First-principles data

ScPd<sub>3</sub>(100) [Pm-3m]/TiN(100) [Fm-3m] interface | r2SCAN+rVV10 | work per unit area to separate the interface into two free surfaces 2.17 J m⁻² | shortest nearest-neighbour distance across the interface 2.24 angstrom | Φ(ScPd<sub>3</sub>) − Φ(TiN) 1.89 eV
CaLa<sub>2</sub>Bi<sub>2</sub> (P4/mbm) | r²SCAN (remark: the crystal is unstable) | energy liberated by reaction with solid Al 0.87 eV per Al atom
GaN channel with an amorphous Al<sub>0.6</sub>Nb<sub>0.4</sub>O<sub>1.9</sub> dielectric | r2SCAN with hybrid band edges (remark: a learned potential made the glass; this method failed a lab check: barrier for electrons) | electron barrier height 1.51 eV
AlN(10-10) [P6<sub>3</sub>mc]/SrSi<sub>6</sub>N<sub>8</sub>(100) [Imm2] heterostructure | r2SCAN+rVV10 with HSE06 band edges | E<sub>v</sub>(AlN) - E<sub>v</sub>(SrSi<sub>6</sub>N<sub>8</sub>) -1.25 eV | E<sub>c</sub>(AlN) - E<sub>c</sub>(SrSi<sub>6</sub>N<sub>8</sub>) -0.0431 eV
ZrNb<sub>3</sub>C<sub>4</sub> (Pm-3m) | r²SCAN | density 7.45 g/cc | signed distance to the hull of all other phases (positive above) 27 meV atom⁻¹ | E<sub>coh</sub> per atom 7.65 eV per atom | DOS at the Fermi level 0.33 per eV per atom
GaN/AlGaN (Al fraction 0.375) interface grown on GaN(10−10) | HSE06 + spin-orbit coupling | E<sub>c</sub>(Al<sub>0.375</sub>Ga<sub>0.625</sub>N) - E<sub>c</sub>(GaN) 0.364 eV | calculated band gap E<sub>g</sub> of GaN 3.22 eV | calculated band gap E<sub>g</sub> of Al<sub>0.375</sub>Ga<sub>0.625</sub>N 3.82 eV
InGa<sub>3</sub>N<sub>4</sub>(010) [Cm] [wurtzite (11-20)]/Sr<sub>2</sub>ZnN<sub>2</sub>(001) [I4/mmm] interface | r2SCAN+rVV10 | work per unit area to separate the interface into two free surfaces 2.07 J m⁻² | shortest nearest-neighbour distance across the interface 2.15 angstrom | interface dipole Δ 4.16 eV
Ag(100) [Fm-3m]/InGaAs<sub>2</sub>(001) [P-4m2] [zincblende (100)] interface, fit 3 | r2SCAN+rVV10 | shortest nearest-neighbour distance across the interface 2.71 angstrom | interface dipole Δ 0.0115 eV
Na(110) [Im-3m]/ZnTe(110) [F-43m] interface | r2SCAN+rVV10 | shortest nearest-neighbour distance across the interface 3.01 angstrom | interface dipole Δ -1.80 eV
Li(110)/HfC(110) stack | r2SCAN+rVV10 | interfacial spacing d 2.01 angstrom
1L-Sb<sub>2</sub>Te<sub>3</sub>/Sn(100) interface | r2SCAN+rVV10 | unrelaxed separation energy per unit area 0.440 J m⁻² | height of the monolayer above the substrate surface 3.18 angstrom | work function Φ of the contact 4.21 eV | change in E<sub>vac</sub> after adding the 2D layer 0.155 eV
CaSi on top of Si(100) | r2SCAN with HSE06 band edges | electron Schottky barrier 0.520 eV | hole Schottky barrier 0.599 eV
VIr<sub>3</sub>(111) [Pm-3m]/Pt(111) [Fm-3m] interface | r2SCAN+rVV10 | work per unit area to separate the interface into two free surfaces 5.27 J m⁻² | shortest nearest-neighbour distance across the interface 2.67 angstrom | Φ(VIr<sub>3</sub>) − Φ(Pt) -0.500 eV
Bi<sub>2</sub>Te<sub>3</sub>(0001) [R-3m]/NaYS<sub>2</sub>(0001) [R-3m] heterostructure | r2SCAN+rVV10 with HSE06 band edges | E<sub>v</sub>(Bi<sub>2</sub>Te<sub>3</sub>) - E<sub>v</sub>(NaYS<sub>2</sub>) -0.281 eV | E<sub>c</sub>(Bi<sub>2</sub>Te<sub>3</sub>) - E<sub>c</sub>(NaYS<sub>2</sub>) -3.20 eV
LaPd<sub>3</sub>(111) [Pm-3m]/SnS(100) [Pnma] interface | r2SCAN+rVV10 (remark: this method failed a lab check: work of separation) | work per unit area to separate the interface into two free surfaces 1.47 J m⁻²
Sr<sub>3</sub>As<sub>4</sub>(110) [Fdd2]/InN(11-20) [P6<sub>3</sub>mc] interface | r2SCAN+rVV10 | work per unit area to separate the interface into two free surfaces 1.38 J m⁻² | shortest nearest-neighbour distance across the interface 1.94 angstrom | interface dipole Δ -0.899 eV
YGe(010) [Cmcm]/Cu(110) [Fm-3m] interface, fit 3 | r2SCAN+rVV10 | work per unit area to separate the interface into two free surfaces 2.58 J m⁻² | shortest nearest-neighbour distance across the interface 2.27 angstrom | Φ(YGe) − Φ(Cu) -0.0699 eV
MgWO4(010) [P2/c] on top of BaNiO3(11-20) [P63/mmc] | r2SCAN+rVV10 | work per unit area to separate the interface into two free surfaces 1.15 J m⁻² | shortest nearest-neighbour distance across the interface 2.10 angstrom | interface dipole Δ 0.747 eV
Li<sub>3</sub>P(0001) [P6<sub>3</sub>/mmc]/CaWO<sub>4</sub>(001) [I4<sub>1</sub>/a] heterostructure | r2SCAN+rVV10 with HSE06 band edges | E<sub>v</sub>(Li<sub>3</sub>P) - E<sub>v</sub>(CaWO<sub>4</sub>) 4.65 eV | E<sub>c</sub>(Li<sub>3</sub>P) - E<sub>c</sub>(CaWO<sub>4</sub>) 0.353 eV
Immm Ti3B4(001) on Pnma YF3(010) | r2SCAN+rVV10 with HSE06 band edges (remark: this method failed a lab check: a barrier's change between two metals on one substrate) | electron Schottky barrier 2.47 eV | hole Schottky barrier 7.84 eV
LiCl(100) [Fm-3m]/HfO<sub>2</sub>(001) [P4<sub>2</sub>/nmc] heterostructure | r2SCAN+rVV10 with HSE06 band edges | E<sub>v</sub>(LiCl) - E<sub>v</sub>(HfO<sub>2</sub>) 0.258 eV | E<sub>c</sub>(LiCl) - E<sub>c</sub>(HfO<sub>2</sub>) 1.85 eV
W3Ni on amorphous Al2O3 | r2SCAN with HSE06 band edges (remark: a learned potential made the glass; doubtful) | hole Schottky barrier 4.21 eV
BN(0001) [P6<sub>3</sub>/mmc]/ZrO<sub>2</sub>(101) [P4<sub>2</sub>/nmc] heterostructure | r2SCAN+rVV10 with HSE06 band edges | E<sub>v</sub>(BN) - E<sub>v</sub>(ZrO<sub>2</sub>) 2.16 eV | E<sub>c</sub>(BN) - E<sub>c</sub>(ZrO<sub>2</sub>) 1.99 eV
Pm-3m PrMg(110) on I4/mmm WSi2(110) | r2SCAN+rVV10 | work per unit area to separate the interface into two free surfaces 2.84 J m⁻² | shortest nearest-neighbour distance across the interface 2.70 angstrom | Φ(PrMg) − Φ(WSi<sub>2</sub>) -0.816 eV